HSE12 predicts that Pd2CuSn4 in R-3m (-1.6% biaxial strain in the (10-10) plane) has a computed energy gap of 0.00 eV. PBEsol gives Li5AgSb2O8 in P-4 a calculated density of 4.537 g cm⁻³, an average distance from each atom to its closest neighbor of 1.957 angstrom, a unit-cell edge length a of 5.800 angstrom, a cell parameter along the c axis of 5.595 angstrom, an average distance from Ag to its 4 nearest neighbors of 2.324 angstrom and an average distance from Li to its 4 nearest neighbors of 2.070 angstrom. PBEsol gives Ba3Ti2Se6 in I4/mmm a Voigt–Reuss–Hill shear modulus of 22.11 GPa, a VRH Young's modulus of 57.55 GPa, a second-order elastic constant C11 of 90.99 GPa, a second-order elastic constant C12 of 45.19 GPa, a second-order elastic constant C13 of 23.57 GPa and a second-order elastic constant C33 of 75.40 GPa. optB88-vdW predicts that NbAgAu3 in Cm has a DOS near E_F (about ±0.4 eV) of 0.762 states/eV per atom. HSE06 predicts that RhPt2Sn2 in P-3m1 has a computed energy gap of 0.00 eV. SevenNet-0 (machine-learned potential) gives Sc2InAlN4 in Cmmm (-2% biaxial strain in the (100) plane) an E_strain of 12.25 meV atom⁻¹ and a ⟨σ_∥⟩ (tension positive) of -9.143 GPa. r2SCAN predicts that Ta2NiAl3 in P63/mmc (at 10 GPa) has a phonon-limited basal-plane resistivity at 300 K of 26.34 μΩ-cm, a phonon-induced electrical resistivity in the c direction at 300 K of 7.567 μΩ-cm, an electron-phonon interaction constant lambda of 0.129 and an electron mean free path at 300 K of 16.22 nm. PBEsol predicts that Sr2CrO2Cl2 in I4/mmm (remark: not the ground state) has an elastic Debye temperature θ_D of 382.9 K.